Simulation summary

At the ωB97M-V without VV10//ωB97X-D3(BJ) level, gaseous SbH2Br (name: bromodihydridoantimony) (remark: not checked against measurements) shows a mean static electronic polarizability of 9.85 Å³.
At the ωB97M-V without VV10//ωB97X-D3(BJ) level, gaseous W(OMe)3 (name: trimethoxotungsten) (remark: not checked against measurements) shows a mean static electronic polarizability of 16.2 Å³.
At the ωB97M-V without VV10//ωB97X-D3(BJ) level, gaseous IrCp(NCMe) (name: (acetonitrile)(cyclopentadienyl)iridium) (remark: not checked against measurements) shows a mean static electronic polarizability of 20.7 Å³.
According to ωB97M-V without VV10//ωB97X-D3(BJ), gaseous ClNO (name: nitrosyl chloride) (remark: not checked against measurements) has a mean static electronic polarizability of 4.97 Å³.
At the ωB97M-V without VV10//ωB97X-D3(BJ) level, gaseous TiCl2(NMe2)2 (name: dichlorobis(dimethylamido)titanium) (remark: not checked against measurements) shows a mean static electronic polarizability of 20.6 Å³.
According to ωB97M-V without VV10//ωB97X-D3(BJ), gaseous MoO(Me-amd)2 (name: bis(N,N'-dimethylacetamidinato)oxomolybdenum) (remark: not checked against measurements) has a mean static electronic polarizability of 25.1 Å³.
According to ωB97M-V without VV10//ωB97X-D3(BJ), gaseous HfPhCl3 (name: trichloro(phenyl)hafnium) (remark: not checked against measurements) has a mean static electronic polarizability of 22.7 Å³.
At the ωB97M-V without VV10//ωB97X-D3(BJ) level, gaseous AlCl(NCO) (name: chloro(isocyanato)aluminium) (remark: not checked against measurements) shows a mean static electronic polarizability of 10.2 Å³.
According to ωB97M-V without VV10//ωB97X-D3(BJ), gaseous CuCp(C2Me2) (name: (2-butyne)(cyclopentadienyl)copper) (remark: not checked against measurements) has a mean static electronic polarizability of 18.9 Å³.
According to ωB97M-V without VV10//ωB97X-D3(BJ), gaseous MoO(OMe) (name: methoxooxomolybdenum) (remark: not checked against measurements) has a mean static electronic polarizability of 10.3 Å³.
According to ωB97M-V without VV10//ωB97X-D3(BJ), gaseous GaF3(CO) (name: carbonyltrifluorogallium) (remark: not checked against measurements) has a mean static electronic polarizability of 5.56 Å³.
According to ωB97M-V without VV10//ωB97X-D3(BJ), gaseous SeCl(SMe) (name: chloro(methanethiolato)selenium) (remark: not checked against measurements) has a mean static electronic polarizability of 11.8 Å³.
According to ωB97M-V without VV10//ωB97X-D3(BJ), gaseous GeH3(OiPr) (name: isopropoxygermane) (remark: not checked against measurements) has a mean static electronic polarizability of 11.1 Å³.
According to ωB97M-V without VV10//ωB97X-D3(BJ), gaseous ZnEt2(OH2) (name: aquadiethylzinc) (remark: not checked against measurements) has a mean static electronic polarizability of 12.9 Å³.
According to ωB97M-V without VV10//ωB97X-D3(BJ), gaseous InEt2(hmds) (name: (bis(trimethylsilyl)amido)diethylindium (INCA-1)) (remark: not checked against measurements) has a mean static electronic polarizability of 31.5 Å³.
According to ωB97M-V without VV10//ωB97X-D3(BJ), gaseous BMeBr (name: bromo(methyl)boron) (remark: not checked against measurements) has a mean static electronic polarizability of 7.89 Å³.
According to ωB97M-V without VV10//ωB97X-D3(BJ), gaseous ZnCl(StBu) (name: (tert-butanethiolato)chlorozinc) (remark: not checked against measurements) has a mean static electronic polarizability of 16.4 Å³.
According to ωB97M-V without VV10//ωB97X-D3(BJ), gaseous AlCl2(OMe) (name: dichloro(methoxo)aluminium) (remark: not checked against measurements) has a mean static electronic polarizability of 9.86 Å³.
At the ωB97M-V without VV10//ωB97X-D3(BJ) level, gaseous Ga(tBu)2 (name: bis(tert-butyl)gallium) (remark: not checked against measurements) shows a mean static electronic polarizability of 21.6 Å³.
At the ωB97M-V without VV10//ωB97X-D3(BJ) level, gaseous TaO(OMe)3 (name: trimethoxooxotantalum) (remark: not checked against measurements) shows a mean static electronic polarizability of 14.0 Å³.
At the ωB97M-V without VV10//ωB97X-D3(BJ) level, gaseous MoCp2F2 (name: bis(cyclopentadienyl)difluoromolybdenum) (remark: not checked against measurements) shows a mean static electronic polarizability of 20.5 Å³.
At the ωB97M-V without VV10//ωB97X-D3(BJ) level, gaseous Si(allyl)Cl3 (name: (allyl)trichlorosilane) (remark: not checked against measurements) shows a mean static electronic polarizability of 15.1 Å³.
At the ωB97M-V without VV10//ωB97X-D3(BJ) level, gaseous PdCl2 (name: palladium dichloride) (remark: not checked against measurements) shows a mean static electronic polarizability of 11.7 Å³.
According to ωB97M-V without VV10//ωB97X-D3(BJ), gaseous ZnH2 (name: zinc dihydride) (remark: not checked against measurements) has a mean static electronic polarizability of 4.28 Å³.
According to ωB97M-V without VV10//ωB97X-D3(BJ), gaseous Al(allyl)3 (name: tris(allyl)aluminium) (remark: not checked against measurements) has a mean static electronic polarizability of 20.8 Å³.
According to ωB97M-V without VV10//ωB97X-D3(BJ), gaseous AsI3 (name: arsenic triiodide) (remark: not checked against measurements) has a mean static electronic polarizability of 21.1 Å³.
At the ωB97M-V without VV10//ωB97X-D3(BJ) level, gaseous ICl2 (name: iodine dichloride) (remark: not checked against measurements) shows a mean static electronic polarizability of 11.6 Å³.
At the ωB97M-V without VV10//ωB97X-D3(BJ) level, gaseous CFBrI (name: bromofluoroiodomethyl radical) (remark: not checked against measurements) shows a mean static electronic polarizability of 10.6 Å³.
According to ωB97M-V without VV10//ωB97X-D3(BJ), gaseous GaMe(NHtBu) (name: (tert-butylamido)(methyl)gallium) (remark: not checked against measurements) has a mean static electronic polarizability of 16.4 Å³.
At the ωB97M-V without VV10//ωB97X-D3(BJ) level, gaseous TiCpH2 (name: (cyclopentadienyl)dihydridotitanium) (remark: not checked against measurements) shows a mean static electronic polarizability of 13.7 Å³.
At the ωB97M-V without VV10//ωB97X-D3(BJ) level, gaseous Ir(hfac)(cod) (name: (1,5-cyclooctadiene)(hexafluoroacetylacetonato)iridium) (remark: not checked against measurements) shows a mean static electronic polarizability of 29.5 Å³.
At the ωB97M-V without VV10//ωB97X-D3(BJ) level, gaseous Mo(C6H6)2 (name: bis(benzene)molybdenum) (remark: not checked against measurements) shows a mean static electronic polarizability of 24.9 Å³.